Calculated properties

- monoclinic Ga$_2$O$_3$, Mo-for-Ga substitution, charge +1, spin 1, on the Ga site with 6 O at a mean 2.00 Å, about C1 symmetry, nucleus: Ga with 4 O at 1.82 to 1.87 Å, 3.4 Å from the atom with the most spin: r2SCAN on HSE06 geometries (remark: the isotropic part lacks core polarization; in a test radical the isotropic part was over 25% off the all-electron value) gallium-69 contact hyperfine constant 33.7 MHz, b(⁶⁹Ga) (axial hf term, A∥ = a + 2b) 1.68 MHz
- gaseous AlH(NH3), name: amminehydridoaluminium: binary-encounter-Bethe (BEB) theory on G0W0 levels//ωB97X-D3(BJ) (remark: not checked against measurements) total electron-impact ionization cross section at 50 eV 8.52 Å², total electron-impact ionization cross section at 70 eV 8.25 Å², total electron-impact ionization cross section at 100 eV 7.48 Å², total electron-impact ionization cross section at 200 eV 5.44 Å², total electron-impact ionization cross section at 500 eV 3.00 Å², total electron-impact ionization cross section at 1000 eV 1.78 Å²
- CH$_3$CH(CH$_3$)OH(ads) → CH$_3$CH(CH$_3$)O(ads) + H(ads) on Mo(110) at a CH$_2$CHCH$_2$ precoverage of 2.7 nm⁻², 1.12 nm² cell: harmonic transition-state theory on r2SCAN+rVV10//rev-vdW-DF2 (remark: the same calculation in rev-vdW-DF2 missed its lab check on clean surfaces' barriers; the barrier may be too high, as the path starts above the reactants' lowest state; any barrier to entering the layer is left out; may be too fast, as any rise to the separated fragments isn't counted) log10(reaction probability per collision from the gas) at 300 °C, site blocking by the layer ignored -0.5
- bixbyite In$_2$O$_3$ [Ia$\bar{3}$, no. 206], Er-for-In substitution, C2-symmetric In site, charge +2: GGA-PBEsol separation between the erbium atom and each of its 2 nearest oxygen atoms 2.18 Å, Er–O bond-stretching force constant (2 nearest O neighbours) 7.2 eV/Å², Er–O distance (3rd to 4th nearest O atoms) 2.19 Å, spring constant for stretching between erbium and the 3rd to 4th closest oxygen atoms 5.8 eV/Å², distance from Er to each of its 5th through 6th closest O neighbors 2.20 Å, Er–O stretching force constant for the 5th to 6th nearest O atoms 7.3 eV/Å²
- amorphous In-Ga-Zn oxide (In:Ga:Zn = 3:1:2), Zn atom (bonded to 5 O; 3.76 Å from the defect) at an O vacancy with one H 4.0 Å away (charge -1; as H on metal; the missing O was bonded to 2 In and 2 Zn; the metals nearest to the vacant site are In at 1.3 Å, In at 1.7 Å, In at 2.8 Å, Zn at 3.8 Å and Ga at 3.8 Å): HSE06 on r2SCAN geometries (remark: such values missed their lab check; a learned potential made the glass; metals trap two of the electrons, and in HSE06 such forms are almost never as stable as charge +1) ⁶⁷Zn NQCC (C_Q) 9.5 MHz
- CNTi$_2$ [I4$_1$/amd, no. 141], Hf–vacancy pair moving on the Ti sublattice, an ordered alloy: r2SCAN meta-GGA Bader charge of Hf in the lowest-energy configuration 2.14 e, Hf magnetic moment in the lowest-energy configuration 0 μ_B, ΔV$_{rel}$ (ground state) 3.3 Å3, shortest Hf–N interatomic distance in the most stable configuration 2.14 Å, shortest Hf–C interatomic distance in the most stable configuration 2.19 Å
- reaction Al(CH3CH(CH2)CH3)2(Cp)* → Al(CH3CH(CH2)CH3)(Cp)* + CH3CH(CH2)CH3* on Al/Cu-terminated η2-CuAl(001) (axes b < c < a): harmonic transition-state theory on r2SCAN+rVV10//rev-vdW-DF2 (remark: the same calculation in rev-vdW-DF2 missed its lab check on barriers) log10 of the reverse rate coefficient in s⁻¹ per surface site at 300 °C, for unit coverages of the reacting species 9.2, base-10 logarithm of the reactive sticking coefficient at 300 °C 0.0
- polar orthorhombic (Pca21) HfO$_2$ with Si on 3.12% of the cation sites and Ce on 3.12% of the cation sites, stress-free, one quasi-random Hf30SiCeO64 cell: HSE06 on r2SCAN+rVV10 geometries (remark: not checked against measurements) calculated bandgap energy (counting any defect levels) 3.97 eV
- a single Cr adatom on Si(111), with one F on each top Si atom: transition-state theory on r2SCAN+rVV10 (remark: this method missed its lab check on barriers; an idealized termination; only a scale, as the barrier is under 3 kT) surface-diffusion hop rate per path, lowest-barrier direction, 250 °C 2.2e+11 s⁻¹, surface-diffusion hop rate per path, lowest-barrier direction, 400 °C 4.2e+11 s⁻¹
- the reaction Rh(EtCp)(chd)* → Rh(cyclo[C(CHCH3)CHCHCHCH])(chd)* + H* on Rh(111) precovered with 7.6 CO per nm², 1.57 nm² cell, chd: 1,3-cyclohexadiene: RPBE//rev-vdW-DF2 (remark: any barrier to entering the layer is left out) apparent activation energy relative to the gas-phase reactant 1.68 eV
- Re on Ru's site in amorphous Ru72B28, mean over sites: PBEsol on r2SCAN geometries (remark: not checked against measurements; a learned potential made the glass; sites were chosen for an easy hop of the host's atom) binding energy to a neighboring Ru vacancy (positive = attractive) -0.06 eV, migration barrier into a neighboring Ru vacancy 0.82 eV
- the aqueous cleavage of the Si-O bond of Si(OH)2F-OSiH3 (a cluster model of SiO2) by OH⁻, 6 further explicit waters, etchant at 1 mol/L, an alternative to the lowest path found, associative path: PBE0-D3(BJ)/SMD//B3LYP-D4 (remark: this method missed its lab check) free energy of activation ΔG$_{act}$ (25 °C, max. rise from reactants or any prior minimum) 61.2 kJ/mol
- fluorinated α-Al2O3(0001), with 15.3 F per nm², reaction Al* + 3 F* + 2 CH3SH(g) → Al vacancy + AlF(SCH3)2(g) + 2 HF(g) at a top Al atom (originally bonded to 3 O and 3 F), 1.37 nm² cell: rev-vdW-DF2//r2SCAN+rVV10 (remark: r2SCAN+rVV10 missed its lab check on which materials etch) overall reaction energy per removed atom 5.46 eV
- amorphous In-Ga oxide (In:Ga = 1:2), O atom (bonded to 4 Ga; 3.45 Å from the defect) at interstitial H (charge +1; as a hydroxyl; nearest metals Ga at 2.5 Å, In at 2.6 Å, Ga at 2.6 Å, In at 2.7 Å and In at 2.9 Å): LAK on r2SCAN geometries (remark: such values missed their lab check; a learned potential made the glass) ¹⁷O quadrupole coupling C_Q (eQV_zz/h) -3.06 MHz
- Si–Br bond scission via acid hydrolysis with H$_3$O⁺(aq) in the post-halogen-etch silicon model cluster Si(SiH$_3$)$_3$–Br, 1 further explicit water, etchant at 1 mol/L, associative path: PBE0-D3(BJ)/SMD//B3LYP-D4 (remark: this method missed its lab check; no saddle was found, so a constrained structure stands in for it; with so few waters the separated reactants lie too high, so the etchant seems too reactive) Gibbs energy of activation Δ‡G for TS1 measured from the isolated reactants (formation of the Si-O bond, 25 °C) 87.0 kJ/mol, G(TS2) − G(separated reactants) for the Si–Br bond-breaking step at 25 °C 123.1 kJ/mol
- adsorbed Al(C$_2$H$_5$)$_3$Br on the Al-terminated ZrAl$_3$(110) slab in the D0₂₃ structure: rev-vdW-DF2 adsorbate net charge from Bader charge analysis -0.89 e, Δφ on adsorption at 1.47 nm² per adsorbate 0.22 eV, highest harmonic vibrational frequency of the adsorbate 2999 1/cm